Ru (No. 194), ordered Si-for-Ru substitution (1 per 16 Ru sites), cell formula Ru₁₅Si, SG P6̄m2, charge 0, tensile axis [0001], other σ_ij = 0 / RPBE / true stress σ at a tensile strain of 1% 4.46 GPa / true stress σ at a tensile strain of 2.5% 10.7 GPa / true stress σ at a tensile strain of 5% 19.6 GPa / true stress σ at a tensile strain of 7.5% 26.8 GPa / true stress σ at a tensile strain of 8.8% 29.6 GPa / true stress σ at a tensile strain of 10% 31.8 GPa
Al₃Sc (No. 221), L12 structure, hydrostatic tension of 2 GPa held constant, [111] uniaxial tension, other stresses relaxed, stress and strain zeroed at the hydrostatic state / RPBE / true stress σ at a tensile strain of 15% 11.1 GPa / true stress σ at a tensile strain of 17.5% 11.4 GPa / true stress σ at a tensile strain of 20% 11.5 GPa / true stress σ at a tensile strain of 22.5% 11.5 GPa / true stress σ at a tensile strain of 25% 11.5 GPa / true stress σ at a tensile strain of 27.5% 11.4 GPa